Simulation summary

When orthorhombic PtNiCoFe (Imm2) is calculated with PET-OMat-S (machine-learned potential), the bulk modulus K is 173 GPa.

We ran PBEsol on orthorhombic Th$_{2}$SiGe (Pmc2$_{1}$) and found that its bulk modulus K is 99 GPa.

When Mo3SeS5 (Cm) is calculated with MACE-MPA-0+D3(BJ) (machine-learned potential), the bulk modulus K is 75 GPa.

We ran PET-OMat-S (machine-learned potential) on zinc-blende SiSn and found that its bulk modulus K is 52 GPa.